Simulation summary

| Crystal | Symmetry | Theory | Result |
|---|---|---|---|
| C3HO6Tb | Pnma, orthorhombic | r2SCAN+rVV10 | Bader partial charge averaged over Tb sites 2.32 e; Bader partial charge averaged over H sites 0.15 e; Bader partial charge averaged over C sites 1.73 e; Bader partial charge averaged over O sites -1.28 e |
| At1 Fe1 Na2 O6 | P21/c, monoclinic | r2SCAN+U | Bader partial charge averaged over Na sites 0.89 e; Bader partial charge averaged over Fe sites 2.00 e; Bader partial charge averaged over At sites 3.28 e; Bader partial charge averaged over O sites -1.17 e |
| Ir1 Mg8 | I4/mmm, tetragonal | DFT (r2SCAN) | Bader partial charge averaged over Ir sites -6.14 e |
| Br8 Pb1 Tl2 U1 | P-1, triclinic | r2SCAN+U | Bader partial charge averaged over Tl sites 0.71 e; Bader partial charge averaged over Pb sites 1.23 e; Bader partial charge averaged over U sites 2.25 e; Bader partial charge averaged over Br sites -0.61 e |
| B2 Co1 Nb1 Ni1 | I-4m2, tetragonal | DFT (r2SCAN) | Bader partial charge averaged over Nb sites 1.59 e; Bader partial charge averaged over Co sites -0.13 e; Bader partial charge averaged over Ni sites -0.19 e; Bader partial charge averaged over B sites -0.63 e |
| Rb2 Se3 Ti1 | Cmcm, orthorhombic | r2SCAN+rVV10 | Bader partial charge averaged over Rb sites 0.81 e; Bader partial charge averaged over Ti sites 1.70 e; Bader partial charge averaged over Se sites -1.11 e |
| Cr2 Pt1 Rh6 | C2/m, monoclinic | DFT (r2SCAN) | Bader partial charge averaged over Cr sites 1.03 e; Bader partial charge averaged over Rh sites -0.24 e; Bader partial charge averaged over Pt sites -0.63 e |
| ordered YMg0.75Zn0.25 | P4/mmm, tetragonal | DFT (r2SCAN) | Bader partial charge averaged over Y sites 1.12 e; Bader partial charge averaged over Mg sites -0.88 e; Bader partial charge averaged over Zn sites -1.82 e |
| Au2 Ga2 Sc1 Sr1 | P-3m1, trigonal | DFT (r2SCAN) | Bader partial charge averaged over Sr sites 1.44 e; Bader partial charge averaged over Sc sites 1.62 e; Bader partial charge averaged over Au sites -1.48 e; Bader partial charge averaged over Ga sites -0.05 e |
| Ir2 Y2 Zn15 | R-3m, rhombohedral | DFT (r2SCAN) | Bader partial charge averaged over Y sites 1.69 e; Bader partial charge averaged over Ir sites -1.10 e; Bader partial charge averaged over Zn sites -0.08 e |
| Bi3 Ga3 La10 | P-62m, hexagonal | DFT (r2SCAN) | Bader partial charge averaged over La sites 1.08 e; Bader partial charge averaged over Ga sites -1.75 e; Bader partial charge averaged over Bi sites -1.68 e |
| Au5 Cu2 Ga1 | I4/mmm, tetragonal | DFT (r2SCAN) | Bader partial charge averaged over Cu sites 0.37 e; Bader partial charge averaged over Au sites -0.27 e; Bader partial charge averaged over Ga sites 0.61 e |
| Au1 Pd2 Pt3 | C2/m, monoclinic | DFT (r2SCAN) | Bader partial charge averaged over Pd sites 0.09 e; Bader partial charge averaged over Pt sites -0.04 e; Bader partial charge averaged over Au sites -0.07 e |
| F6 Fr1 K5 | C2/m, monoclinic | DFT (r2SCAN) | Bader partial charge averaged over Fr sites 0.91 e; Bader partial charge averaged over K sites 0.87 e; Bader partial charge averaged over F sites -0.88 e |
| Al1 La2 Rh2 | Immm, orthorhombic | DFT (r2SCAN) | Bader partial charge averaged over La sites 1.32 e; Bader partial charge averaged over Rh sites -1.79 e; Bader partial charge averaged over Al sites 0.95 e |
| Al3 Y5 | P63/mcm, hexagonal | DFT (r2SCAN) | Bader partial charge averaged over Y sites 1.32 e; Bader partial charge averaged over Al sites -2.21 e |
| MoGaB | Cmcm | DFT (r2SCAN) | Bader partial charge averaged over Mo sites 0.59 e; Bader partial charge averaged over Ga sites 0.06 e; Bader partial charge averaged over B sites -0.65 e |
| Ti3GeN | Cmcm | DFT (r2SCAN) | Bader partial charge averaged over Ti sites 1.24 e; Bader partial charge averaged over Ge sites -1.81 e; Bader partial charge averaged over N sites -1.92 e |
| Mo3 O16 P3 | P-1, triclinic | r2SCAN+U | Bader partial charge averaged over Mo sites 2.85 e; Bader partial charge averaged over P sites 3.90 e; Bader partial charge averaged over O sites -1.27 e |
| In12 Mg6 Sn1 | R-3m, rhombohedral | DFT (r2SCAN) | Bader partial charge averaged over Mg sites 1.41 e; Bader partial charge averaged over In sites -0.56 e; Bader partial charge averaged over Sn sites -1.73 e |
| Ac2 Cu1 K1 O5 | P4/mbm, tetragonal | DFT (r2SCAN) | Bader partial charge averaged over K sites 0.84 e; Bader partial charge averaged over Cu sites 1.18 e; Bader partial charge averaged over Ac sites 2.23 e; Bader partial charge averaged over O sites -1.30 e |
| H1 O6 Rb1 V2 | C2/c, monoclinic | DFT (r2SCAN) | Bader partial charge averaged over Rb sites 0.91 e; Bader partial charge averaged over V sites 2.27 e; Bader partial charge averaged over O sites -1.02 e; Bader partial charge averaged over H sites 0.67 e |
| Cr1 Lu2 Mg1 O6 | P-1, triclinic | r2SCAN+U | Bader partial charge averaged over Lu sites 2.20 e; Bader partial charge averaged over Mg sites 1.75 e; Bader partial charge averaged over Cr sites 2.09 e; Bader partial charge averaged over O sites -1.37 e |
| Cu2 Sc8 Zn1 | C2/m, monoclinic | DFT (r2SCAN) | Bader partial charge averaged over Sc sites 0.74 e; Bader partial charge averaged over Cu sites -1.66 e; Bader partial charge averaged over Zn sites -2.22 e |
| C5H6N2O2S | P-1 | r2SCAN+rVV10 | Bader partial charge averaged over C sites 0.19 e; Bader partial charge averaged over H sites 0.23 e; Bader partial charge averaged over O sites -1.40 e; Bader partial charge averaged over N sites -1.38 e; Bader partial charge averaged over S sites 3.24 e |
| SrTaNbIr2 | I-4m2 | DFT (r2SCAN) | Bader partial charge averaged over Sr sites 1.35 e; Bader partial charge averaged over Ta sites 1.22 e; Bader partial charge averaged over Nb sites 1.18 e; Bader partial charge averaged over Ir sites -1.88 e |
| Br5 La1 Li1 Rb1 | C2/c, monoclinic | r2SCAN+rVV10 | Bader partial charge averaged over Rb sites 0.87 e; Bader partial charge averaged over Li sites 0.90 e; Bader partial charge averaged over La sites 2.03 e; Bader partial charge averaged over Br sites -0.76 e |
| B2 Mg1 O6 Pt1 | R-3, rhombohedral | DFT (r2SCAN) | Bader partial charge averaged over Mg sites 1.78 e; Bader partial charge averaged over Pt sites 1.73 e; Bader partial charge averaged over B sites 2.42 e; Bader partial charge averaged over O sites -1.39 e |
| Ho3 Rh9 Si2 Sn3 | P-62m, hexagonal | DFT (r2SCAN) | Bader partial charge averaged over Ho sites 1.65 e; Bader partial charge averaged over Rh sites -0.87 e; Bader partial charge averaged over Sn sites 0.51 e; Bader partial charge averaged over Si sites 0.68 e |
| Ba2 F2 Mn1 Te2 | P-4m2, tetragonal | r2SCAN+rVV10 | Bader partial charge averaged over Ba sites 1.57 e; Bader partial charge averaged over Mn sites 0.91 e; Bader partial charge averaged over Te sites -1.16 e; Bader partial charge averaged over F sites -0.86 e |
| double perovskite Ca2InSbO6 | - | DFT (r2SCAN) | Bader partial charge averaged over Ca sites 1.61 e; Bader partial charge averaged over In sites 1.99 e; Bader partial charge averaged over Sb sites 3.05 e; Bader partial charge averaged over O sites -1.38 e |
| Al4 Ca1 S7 | Pmn21, orthorhombic | DFT (r2SCAN) | Bader partial charge averaged over Ca sites 1.63 e; Bader partial charge averaged over Al sites 2.35 e; Bader partial charge averaged over S sites -1.58 e |